Within r2SCAN+U, Cr2MoO6 [P321] is found to have a magnetic moment per atom of 0.67 μB per atom.
Within r2SCAN, V48Ga15BC16 [Pmm2] is found to have a magnetic moment per atom of 0.00 μB per atom.
orthorhombic CaI3In [Pnma, orthorhombic] was studied in HSE06, where its magnetic moment per atom equals 0.00 μB per atom.
rhombohedral Mg2Sb2Sr6Te5 [R-3m, rhombohedral] was studied in r2SCAN+rVV10, where its magnetic moment per atom equals 0.00 μB per atom.
Within r2SCAN, UWC2 [Pnma] is found to have a magnetic moment per atom of 0.00 μB per atom.
K23In(CN2)12 [Cm] was studied in B3LYP, where its magnetic moment per atom equals 0.00 μB per atom.
Within r2SCAN, cubic H6Mg2Ru [Fm-3m, cubic] is found to have a magnetic moment per atom of 0.00 μB per atom.
Cs2Rb11Ag2P5 [P63/mmc] was studied in r2SCAN+rVV10, where its magnetic moment per atom equals 0.00 μB per atom.
tetragonal LaPd3Si [P4mm, tetragonal] was studied in r2SCAN, where its magnetic moment per atom equals 0.00 μB per atom.
cubic Lu3Ga5O12 (lutetium gallium garnet) [Ia-3d, cubic] was studied in r2SCAN, where its magnetic moment per atom equals 0.00 μB per atom.
Within r2SCAN, rhombohedral HfRu8Si7 [R3, rhombohedral] is found to have a magnetic moment per atom of 0.00 μB per atom.
Within r2SCAN+rVV10, rhombohedral NbS2Sb [R-3m, rhombohedral] (remark: the magnetic order is undecided) is found to have a magnetic moment per atom of 0.17 μB per atom.
Mo2P [Pnnm] was studied in r2SCAN, where its magnetic moment per atom equals 0.00 μB per atom.
rhombohedral CsF4Pr [R-3m, rhombohedral] was studied in r2SCAN+rVV10 (remark: 4f moments left out), where its magnetic moment per atom equals 0.00 μB per atom.
Si3N4 [P63/m] was studied in r2SCAN, where its magnetic moment per atom equals 0.00 μB per atom.
rhombohedral Ni6O17V2W2 [R32, rhombohedral] was studied in r2SCAN+U+rVV10 (remark: the magnetic order is undecided), where its magnetic moment per atom equals 0.15 μB per atom.
Within r2SCAN, Mn2FeN3 [I4/mmm] is found to have a magnetic moment per atom of 0.00 μB per atom.
Within r2SCAN, Lu2TiTa2Si4 [Pnma] is found to have a magnetic moment per atom of 0.00 μB per atom.
rhombohedral Al2Ni3Si3 [R-3m, rhombohedral] was studied in r2SCAN, where its magnetic moment per atom equals 0.00 μB per atom.
Zr3N4 [P21/m] was studied in r2SCAN, where its magnetic moment per atom equals 0.00 μB per atom.
Within r2SCAN+rVV10, cubic Ac3GeNaTe3 [I4132, cubic] is found to have a magnetic moment per atom of 0.00 μB per atom.
Within HSE06, Gd16AgCu15O48 [C2/m] (remark: the magnetic order is undecided) is found to have a magnetic moment per atom of 0.00 μB per atom.
Within r2SCAN, tetragonal LaNi2PSb [P4/nmm, tetragonal] is found to have a magnetic moment per atom of 0.00 μB per atom.
orthorhombic BiS3Sc [Pnma, orthorhombic] was studied in HSE06+D3, where its magnetic moment per atom equals 0.00 μB per atom.
Within r2SCANh, monoclinic Ge2O6Sn [C2/c, monoclinic] is found to have a magnetic moment per atom of 0.00 μB per atom.
Within r2SCAN+rVV10, rhombohedral BrCu3FGaLa5Si4 [R-3m, rhombohedral] is found to have a magnetic moment per atom of 0.00 μB per atom.
triclinic F19H20Mg5O21ScZn14 [P1, triclinic] was studied in r2SCAN, where its magnetic moment per atom equals 0.00 μB per atom.
hexagonal CsDySSe [P63mc, hexagonal] was studied in r2SCAN+rVV10 (remark: 4f moments left out), where its magnetic moment per atom equals 0.00 μB per atom.
trigonal Cl4Dy6H8O3 [P3m1, trigonal] was studied in r2SCAN+rVV10 (remark: 4f moments left out), where its magnetic moment per atom equals 0.00 μB per atom.
tetragonal YbB4 (ytterbium tetraboride) [P4/mbm, tetragonal] was studied in r2SCAN (remark: the magnetic order is undecided), where its magnetic moment per atom equals 0.00 μB per atom.
tetragonal Au2Si2Sm [I4/mmm, tetragonal] was studied in r2SCAN (remark: 4f moments left out), where its magnetic moment per atom equals 0.00 μB per atom.
Within r2SCAN, monoclinic HgMnPd [P21/m, monoclinic] is found to have a magnetic moment per atom of 0.00 μB per atom.